Simulation summary

According to harmonic transition-state theory on optB88-vdW//rev-vdW-DF2, the reaction Ru(CH2CHCHCH2)(PhEt)* → Ru(cyclo[C(CH2CH2)CHCHCHCHCH])(CH2CHCHCH2)* + H* on Ru(10-15) precovered with 11.8 H per nm² (1.69 nm² cell, PhEt: ethylbenzene) (remark: the same calculation in rev-vdW-DF2 missed its lab check on clean surfaces' barriers; may be too fast, as any rise to the separated fragments isn't counted) has a log10 of the reaction probability per collision from the gas (300 °C, if the layer doesn't block it) of 0.0.